Ti3NbN4 in P63/mmc by DFT-r2SCAN → cell volume per atom 9.8 Å³ per atom